Simulation summary

| formula | space group | system | method | remark | result |
|---|---|---|---|---|---|
| 4H-SiC | - | Ge_Si-As_Si associate, 4H polytype, charge +1, on the Si site with 4 C at 1.88 to 1.89 Å and the Si site with 4 C at 1.89 to 1.90 Å, atom: As with 4 C at 1.91 to 1.92 Å, part of the defect | r2SCAN ΔSCF | such values missed their lab check | As 3d core-level binding energy shift relative to substitutional As on the Si site in charge state +1 -0.02 eV; initial-state component of the As 3d XPS chemical shift, referenced to arsenic substituting for silicon in the +1 charge state -0.03 eV; core-hole screening contribution to the As 3d binding-energy shift with respect to substitutional As_Si with charge +1 0.01 eV |
| bilayer of BiTeCl (Cl-Bi-Te from the bottom) on BiTeCl (Te-Bi-Cl from the bottom) sliding from AbC AcB to AbC BaC stacking | - | site order: bottom to top, uppercase = anion | optB86b-vdW | not checked against measurements | cell parameter a (kept at the isolated-layer value) 4.236 Å; change in the potential step ΔV = V(vacuum above) − V(vacuum below) 88.3 mV; switchable out-of-plane polarization P_2D (half the absolute change in dipole per area) 0.391 pC/m; monolayer 2D elastic constant C11 30.7 N/m; monolayer 2D elastic constant C12 7.8 N/m |
| In-Zn-O in the amorphous phase (In:Zn at. ratio 2:1) | - | Zn atom (bonded to 3 O; to 4 O without the defect; 2.75 Å from the defect) at interstitial H (charge -1; as a hydroxyl; nearest metals In at 2.4 Å, In at 2.6 Å, Zn at 2.7 Å, Zn at 2.7 Å and In at 2.8 Å) | HSE06 on r2SCAN geometries | such values missed their lab check; a learned potential made the glass; it may ionize in a larger cell; metals trap two of the electrons, and in HSE06 such forms are almost never as stable as charge +1 | ⁶⁷Zn quadrupole coupling C_Q (eQV_zz/h) 31.5 MHz |
| transition state of the gas-phase silylation Ir(cod)Cp + SiH4 → Ir(SiH3)(cod) + CpH | - | singlet path, step 1 of 2; cod: 1,5-cyclooctadiene | ωB97X-D3(BJ) | - | Ir–C distance (bond broken in the reaction) 2.18 Å; Mayer bond order (MBO) of the Ir–C bond cleaved during the reaction 1.58; H–Si distance (bond broken in the reaction) 1.50 Å; Mayer bond order (MBO) of the H–Si bond cleaved during the reaction 0.81; iridium–silicon distance for the bond that the reaction forms 2.99 Å; bond order (Mayer) of the Ir–Si bond formed on going from reactants to products 0.18 |
| pristine (0001) facet of Re | - | ordered monolayer of the carboxylic acid C9H18O2 (R-COOH → RCOO* + ½ H2, R = octyl), 2-molecule cell, 4.36 molecules/nm² | r2SCAN+rVV10 on rev-vdW-DF2 geometries | not checked against measurements | energy of reaction per attached molecule starting from the unfunctionalised substrate and the gas (negative if downhill) -2.21 eV; bare-substrate work function 5.17 eV |
| HfAu3 | Pmmn | with the a axis shorter than b | DFT (PBEsol) | not checked against measurements | spin-summed Fermi surface area 21.5 Å⁻²; mean Fermi velocity vF 6.28 ×10⁵ m/s; density of states at the Fermi level 0.397 states/(eV atom) |
| surface-fluorinated (-111)-oriented monoclinic HfO2 (fluorine areal density 18.3 nm⁻²) | - | surface F atom (bonded to 2 Hf; 1.3 Å below the adsorbate-free surface's top heavy atom) beside intact adsorbed Si(OEt)4, areal coverage of 0.76 per square nanometer | r2SCAN on r2SCAN+rVV10 geometries | the surface is metastable, as it has a lower form; a bond of the surface opens | ground-state Bader charge of F -0.71 e; Bader charge on core-ionised F, counting the hole's positive charge 0.01 e |
| a-C:H with 36 at.% H (modeled as C96H54) | - | reaction C=C + HCl → C(Cl)-CH of one molecule with one C=C bond, at one 1.32 Å bond picked as typical, with the attacked C bonded to 3 C, and the double bond's other C to 1 H and 2 C at angles of 117° and 122° to the bond, in the product | r2SCAN+rVV10 | the glass is a bond-switching model | distance from the attacked C to the double bond's other C 1.50 Å; C–Cl distance (attacked atom to the molecule's Cl) 1.86 Å; distance d(Cl–H) between the molecule's Cl and the H being transferred 2.45 Å; distance from the double bond's other C to the transferred H 1.07 Å |
| rutile TiO2 | P42/mnm | Ga on Ti's site next to a vacancy of O, charge 0, spin 1/2, about C1 symmetry, nucleus: Ti with 6 O at 2.00 to 2.02 Å, with the most spin | hybrid DFT (HSE06) | the defect's images may have set the spin's place | ∫(ρ↑ − ρ↓) dV over the atom's Voronoi cell 0.675 electrons; Ns↑ − Ns↓ in the atom's PAW sphere 0.006 electrons; atomic p spin population ρp (PAW sphere) 0.006 electrons; integrated d spin density inside the atomic PAW sphere 0.659 electrons |
| the gas-phase ion-pair formation e⁻ + BMe3(NHMe2) → BMe2(NHMe2)⁺ + CH3⁻ + e⁻ | - | - | B2GP-PLYP-D3(BJ)//ωB97X-D3(BJ) | not checked against measurements | reaction threshold energy from thermochemistry at 0 K 8.23 eV |
| In-Ga-O in the amorphous phase (In:Ga at. ratio 2:1) | - | O atom (neighbours In at 2.05 Å (which has 5 O), In at 2.06 Å (5 O), In at 2.16 Å (6 O); 2.6 Å from the defect) at an O vacancy (charge +2; the missing O was bonded to 4 In; nearest metals In at 2.3 Å, In at 2.4 Å, In at 2.5 Å, In at 2.8 Å and In at 3.0 Å) | HSE06 ΔSCF on r2SCAN geometries | not checked against measurements; a learned potential made the glass; without the cell's charged background, about 0.2 eV higher per unit of positive charge | ΔBE(O 1s) relative to the O mean in the defect-free film 0.70 eV |
| diamond-cubic Ge | Fd-3m | Si on Ge's site next to a vacancy of Ge, net spin 1 μB at charge -1 and 2 μB at charge -2 | HISS | the spin is unsure; the pair isn't bound at some charges; such values missed their lab check | 0 K emission peak width (FWHM) for capture of a CBM electron by the -1 charge state 0.09 eV |
| hydroxylated α-Al2O3(0001) surface with 15.3 bridging OH groups per nm² | - | band of the O-H stretch of weakly hydrogen-bonded OH bonded to two Al (2 modes per cell) at the reacting site after the step O-H* + HfCl4 → O-HfCl3* + HCl, 1.4 nm² supercell | r2SCAN+rVV10 | such values missed their lab check in r2SCAN+rVV10; the product may have lower forms | lowest harmonic frequency in the band 3728 cm⁻¹; harmonic vibrational frequency of the band's highest mode 3738 cm⁻¹ |
| unsupported (-111) nanosheet comprising 6 cationic layers of m-HfO2 (P21/c) | - | 2×1 cell, bare, 2 La on Hf sites and 1 O vacancy per 87 Å² cell, dopants in the outermost cation layer | r2SCAN on r2SCAN+rVV10 geometries | not checked against measurements | La solution energy with hexagonal La2O3 as reactant and monoclinic HfO2 as product -0.706 eV per La; vacuum-level offset of the doped film minus that of the undoped film (dopant-side face relative to the opposite face) -0.85 eV |
| zinc blende Si0.5Ge0.5 | - | V_Ge-P_Ge associate, alloy with ordered site occupancy, spin-only moment 1 μ_B at charge state 0, 0 μ_B at charge state -1 | DD-r2SCAN | the same atoms are lower as another defect; it has rearranged away from the named sites; a lower electronic state was found; one vibration describes it poorly; from an extrapolated curve; such barriers missed their lab check, and real ones can be far lower | classical hole capture barrier at charge -1 from the configuration coordinate diagram 0.26 eV; nonradiative hole capture barrier in the Marcus approximation, charge state -1 before capture 0.08 eV |
| Ga-Zn-O in the amorphous phase (Ga:Zn at. ratio 5:1) | - | O atom (bonded to 2 Ga and 1 Zn; 3.18 Å from the defect) at interstitial H (charge +1; as a hydroxyl; nearest metals Ga at 2.4 Å, Ga at 2.5 Å, Ga at 2.7 Å, Ga at 3.1 Å and Ga at 3.4 Å) | DFT (r2SCAN) | not checked against measurements; a learned potential made the glass; includes a lasting rearrangement of the glass; without the cell's charged background, about 0.2 eV higher per unit of positive charge; with the core hole its sign may differ | initial-state oxygen 1s core-electron binding energy minus its mean value in the film without defects 0.29 eV; O 1s BE shift (initial state only, same atom, defective minus pristine) 0.03 eV |
| pristine (111) facet of Ir | - | ordered monolayer of the carboxylic acid C9H18O2 (R-COOH → RCOO* + ½ H2, R = octyl), 1-molecule cell, 5.24 molecules/nm² | BEEF-vdW on rev-vdW-DF2 geometries | not checked against measurements; a thicker slab probably binds a little more strongly | energy of reaction per attached molecule starting from the unfunctionalised substrate and the gas (negative if downhill) -0.85 eV |
| Al/Zn(0001) (single adatom) | - | - | r2SCAN+rVV10 | - | minimum adatom–Zn distance at the TS of the lowest-barrier hop 2.60 Å; height above the topmost atom of the clean surface at the saddle point of the lowest-barrier hop 2.11 Å; Bader charge at the transition state for the most favourable hop 0.43 e; absolute Hirshfeld spin moment of the adatom at the saddle point of the easiest hop 0.00 μ_B |
| loss of CH3 from adsorbed Al(CH3)3, giving Al(CH3)2* and CH3*, on Al-terminated RuAl(100) already carrying 11.2 CO per nm² | - | 1.07 nm² surface supercell | harmonic transition-state theory on rev-vdW-DF2 | this method missed its lab check on clean surfaces' barriers; the surface itself rearranges; the layer rearranges into a higher form than its reference, and a lower one may exist; the path may rise further; only an estimate, as no saddle converged | common logarithm of the reaction probability per surface collision from the gas phase at 300 °C, layer blocking not included -42.9 |
| pristine Cu(110) slab | - | band of the antisymmetric N-C stretch of CH3 bonded to N (mixed with the rock of CH3 bonded to N; one mode per cell) at the reacting site after the step SiMe3(NMe2) → SiMe3* + NMe2*, 1.1 nm² supercell | DFT (PBEsol) | not checked against measurements; the product may have lower forms | infrared intensity I⊥ (per cell, field perpendicular to the surface plane) 0.0 km/mol |
| MFM capacitor at 0 V (ferroelectric: tetragonal P4mm KNbO3 (001), both electrodes: Pt (001)) | - | single-domain slab of 16 cation layers, bottom plane NbO2, top plane KO, fcc Pt constrained to the slab's in-plane lattice, abrupt contacts, initially downward polarization spontaneously reversed to upward | TASK on r2SCAN+rVV10 geometries | the same calculation in HSE06 missed its lab check; a band edge is near the Fermi level in r2SCAN+rVV10, so carriers may spill into the film | Φn (P pointing away from the interface) 0.18 eV; electron SBH at the interface on the head side of the polarization vector 0.28 eV; hole Schottky barrier height with polarization pointing away from the interface 2.27 eV; hole barrier height for polarization directed toward the interface 2.17 eV |
| amorphous In-Ga-Zn-O (In:Ga:Zn = 1:3:6) | - | Zn atom (bonded to 4 O; 3.69 Å from the defect) at interstitial H (charge -1; as H on metal; nearest metals Zn at 1.7 Å, Ga at 1.7 Å, Zn at 2.5 Å, Zn at 2.9 Å and Zn at 3.1 Å) | LAK on r2SCAN geometries | such values missed their lab check; a learned potential made the glass; usually not the lowest form at this charge | ⁶⁷Zn quadrupole coupling C_Q (eQV_zz/h) -15.8 MHz |
| wurtzite AlN | P63mc | S on N's site next to Ti on Al's site, in its lowest form at each charge | DFT (r2SCAN) | not checked against measurements | relaxation volume (charge state +1, electron reservoir at the VBM) 16.0 Å³; ΔV_rel (q = +1, EF = EC) 22.8 Å³; ∂E^f/∂ε_biax, (001) plane, tensile ε > 0, q = +1, EF = VBM -290 meV/%; minimum ∂E_form/∂ε over orientations, uniaxial tension along [100] with lateral relaxation, charge state +1, Fermi level at Ev -106 meV/%; max ∂E_form/∂ε for [100] uniaxial stress, tension positive, maximum taken over orientations, charge state q = +1, εF = VBM -97 meV/% |
| hexagonal La2O3 | P-3m1 | point defect Sn_La, spin-polarized, total moment 0 μB at charge state -1 and 1 μB at charge state -2, not the lowest-energy structure but a metastable one at charge state -1 | HISS | one charge is never the lowest (negative U); from an extrapolated curve; such values missed their lab check | reorganisation energy λ for q = -2, starting at the q = -1 equilibrium geometry 1.55 eV |